* monoclinic AgZn$_{4}$Al in C2/c: r2SCAN energy width ΔE of the hyperbolic window 0.00 eV, ⟨ε$_{2}$^inter⟩ (800–2500 nm) 41
* rhombohedral LaMgPt$_{4}$Al$_{2}$ in R-3m: r2SCAN aluminum 3p occupation number per atom 2.3, occupied Al 3p band center relative to the Fermi level -3.94 eV
* tetragonal Ca$_{2}$Pd$_{5}$SnGe$_{2}$ in P4/mbm: r2SCAN energy width ΔE of the hyperbolic window 0.00 eV, ⟨ε$_{2}$^inter⟩ (800–2500 nm) 41
* tetragonal NbNi$_{6}$Zn in P4/mmm: r2SCAN Bader partial charge averaged over Nb sites 1.29 e, Bader partial charge averaged over Ni sites -0.27 e, Bader partial charge averaged over Zn sites 0.31 e